We ran transition-state theory on optB88-vdW//r2SCAN+rVV10 on the reaction CF3COOH → O2CCF3* + H* (opening one of the surface's Si-O bonds) on SiOCH, modeled as methylated amorphous SiO₂ with 2.8 Si-CH₃ and 1.4 OH per nm² (cell footprint 1.45 nm², gas pressure set to 10 Pa) (remark: r2SCAN+rVV10 missed its lab check on sticking probabilities; one patch of a glass that a learned potential made; the product can fall back, so it assumes a further step that takes 1 s; the slab may have a lower form; with estimated vibrations) and found that its log10 of the site-normalised net rate (s⁻¹) at 150 °C, parallel reactions not considered is -15.0, its log10 of the site-normalised net rate (s⁻¹) at 250 °C, parallel reactions not considered is -14.9, its log10 of the site-normalised net rate (s⁻¹) at 350 °C, parallel reactions not considered is -14.8 and its log10 of the site-normalised net rate (s⁻¹) at 450 °C, parallel reactions not considered is -14.7.